DFT results

1. rhenium silver chloride ReAg2Cl6 in R-3: r2SCAN+rVV10 (remark: not the ground state) minimum optical phonon frequency ω_min at the Γ point (imaginary modes negative) 17.47 cm^-1
2. LiRuSc2 in Fm-3m: SevenNet-0 (machine-learned potential) minimum optical phonon frequency ω_min at the Γ point (imaginary modes negative) 51.46 cm^-1
3. WZ InP, under biaxial strain of +2% in the (0001) plane: rSCAN minimum optical phonon frequency ω_min at the Γ point (imaginary modes negative) 60.81 cm^-1
4. Zn2SSe in P3m1: PBEsol minimum optical phonon frequency ω_min at the Γ point (imaginary modes negative) 56.36 cm^-1, average ε∞ 6.608
5. Ru3Al in Immm: PET-MAD-S 1.6 (machine-learned potential) minimum optical phonon frequency ω_min at the Γ point (imaginary modes negative) 20.61 cm^-1
6. SnO, sheet, +4% biaxial strain in its plane: PET-OMAD-S (machine-learned potential) minimum optical phonon frequency ω_min at the Γ point (imaginary modes negative) 101.4 cm^-1
7. θ-Al2O3 in C2/m, shear strain of +2.25% between the [001] and [010] directions: PBE minimum optical phonon frequency ω_min at the Γ point (imaginary modes negative) 187.3 cm^-1
8. Bi2S3, sheet, +1.2% biaxial strain in its plane: PBEsol minimum optical phonon frequency ω_min at the Γ point (imaginary modes negative) 40.14 cm^-1